First-principles data

At the HSE06 hybrid DFT level, cubic perovskite TlCdF3 shows a calculated minimum direct band gap of 5.52 eV.
According to r2SCAN+rVV10, T′-La4Ni3O8 has a density of 7.06 g/cc, a decomposition energy (negative if stable) of 69 meV atom⁻¹, a cohesive energy of 6.39 eV atom⁻¹ and a D(EF) of 0.06 per eV per atom.
According to a study of an altermagnet's splitting in HSE06 (with r2SCAN+rVV10's k-mesh correction), tetragonal KTcO2F [I41/amd] has a mean altermagnetic spin-splitting energy calculated with the HSE06 hybrid functional of 0.061 eV.
At the DFT (PBE) level, NiP [Fm-3m] shows a density of 4.56 g/cc, a decomposition energy (negative if stable) of 270 meV atom⁻¹, a cohesive energy of 4.32 eV atom⁻¹ and a D(EF) of 0.43 per eV per atom.